Simulation summary

Crystal; System; Functional; Remark; Fermi-level density of states of cation layer 7 [per eV per cation]; Fermi-level density of states of cation layer 8 [per eV per cation]
polar Pca2_1 Hf0.5Zr0.5O2(001) slab between the (110) faces of two molybdenum electrodes shorted together; 8 cation planes thick, ordered alloy, bcc Mo strained to fit the film, abrupt single-domain model, polarization counted from cubic fluorite, with 1 O removed for each outermost cation at its top interface, polarized toward the top interface, planes counted from the interface that the polarization points away from; r2SCAN+rVV10; not checked against measurements; 0.059; 0.37